DFT results

Task: estimate the PET-OMAD-S (machine-learned potential) result for CaPb (space group P4/mmm, No. 123) (remark: doubtful: the cell and its end members may not have kept one structure).
Answer: mixing energy relative to Ca and Pb in the Fm-3m structure -572.4 meV per atom

Q: What does PBE give for CaPb3 (space group Pm-3m) (remark: doubtful: the cell and its end members may not have kept one structure)?
A: The mixing energy relative to Ca and Pb in the Fm-3m structure is -327.2 meV per atom.

Task: estimate the PBE result for Ca3Pb (space group Pm-3m) (remark: doubtful: the cell and its end members may not have kept one structure).
Answer: mixing energy relative to Ca and Pb in the Fm-3m structure -388.1 meV per atom